Computed values

With HSE, we obtain for Na2MnF4 (#139) a largest spin moment on one atom of 4.595 μB.
Calculations on SrMn2As2O8 (#148) with PBE+U yield a largest spin moment on one atom of 4.610 μB.
Calculations on a sheet of CrSBr (+2.4% uniaxial strain in its plane, at right angles to a shortest lattice vector, other dimensions held) with HSE yield a largest spin moment on one atom of 2.884 μB.
Calculations on KBa2Co3O6 (Fmm2) with r²SCAN yield a largest spin moment on one atom of 1.640 μB.